## Si22C22O33H66 model of organosilicate glass (SiCOH) with a methyl-to-silicon ratio of 1, one He atom, most stable location in one simulation box, center-to-nearest-atom distance in undisturbed glass: 2.4 Å, shortest contact: He···H 2.50 Å
r2SCAN+rVV10 results
remark: not checked against measurements; the glass is a bond-switching model
energy of solution from the gas phase (negative if energetically favourable): -0.02 eV
change in zero-point energy on dissolution: 0.02 eV

## amorphous oxide with a metal composition of In:Ga:Zn = 2:1:3, Zn atom (bonded to 4 O; 3.91 Å from the defect) at an O vacancy holding one H (charge -1; as H on metal; the missing O was bonded to 1 In, 2 Ga and 1 Zn; nearest metals Ga at 1.3 Å, In at 1.7 Å, Zn at 2.7 Å, Ga at 3.1 Å and Zn at 3.3 Å)
r²SCAN results
remark: such values missed their lab check; a learned potential made the glass; metals trap two of the electrons, and in HSE06 such forms are almost never as stable as charge +1
⁶⁷Zn quadrupole coupling C_Q (eQV_zz/h): 38.2 MHz
η (EFG): 0.73

## SiI2N(C(CH3)(NCH3))(CH3)/δ-Ni2Si(100) (Ni-terminated, cell axes b < a < c)
optB88-vdW//rev-vdW-DF2 results
remark: the same calculation in rev-vdW-DF2 missed its lab check; some starts fell apart, so it may be short-lived
formation energy referenced to gas-phase CH4, NH3, SiH4, HI and H2: -0.39 eV

## 2H-MoSe2 (P63/mmc) substitutionally doped with tantalum to 6.7×10²⁰ cm⁻³ (4.17% of the molybdenum sites), layered bulk crystal, periodic neutral dopants, pristine r2SCAN+rVV10 cell, no SOC
LAK on r2SCAN+rVV10 geometries results
remark: the same calculation in HSE06 missed its lab check
calculated change in E_g with doping (host-like valence edge to host-like conduction edge): -0.033 eV

## amorphous oxide with a metal composition of In:Ga:Zn = 2:1:2, O atom (bonded to 1 In and 2 Zn; 3.55 Å from the defect) at an O vacancy (charge +2; the missing O was bonded to 2 In and 2 Zn; nearest metals In at 2.4 Å, Zn at 2.7 Å, In at 2.8 Å, Zn at 3.2 Å and In at 3.6 Å)
LAK on r2SCAN geometries results
remark: such values missed their lab check; a learned potential made the glass; includes a lasting rearrangement of the glass
¹⁷O C_Q: 3.92 MHz

## ferroelectric t-PbTiO3(001) (P4mm) between (001)-oriented platinum plates with no voltage across them, 21 cation planes thick, ending in TiO2, fcc Pt strained to fit the film, abrupt single-domain model
r2SCAN+rVV10 results
remark: the same calculation in HSE06 missed its lab check
n-type Schottky barrier with polarisation pointing away from the interface: 0.89 eV
electron barrier height for polarization directed toward the interface: 0.43 eV
hole barrier height for polarization directed away from the interface: 1.14 eV
E_F − E_V at the interface that the polarisation points towards: 1.61 eV

## abstraction reaction MoO2Br2 + SiCl3 → MoO2Br + SiBrCl3 in the gas phase
CCSD(T)//ωB97X-D3(BJ) results
remark: the same calculation in ωB97M-V missed its lab check on transition metals' reaction enthalpies
Δ_rH(298 K): -35.1 kJ/mol

## PF2(ads) on CoSi(100) with Co/Si termination
RPBE//rev-vdW-DF2 results
remark: the same calculation in rev-vdW-DF2 missed its lab check
formation energy referenced to gas-phase HF, PH3 and H2: -1.08 eV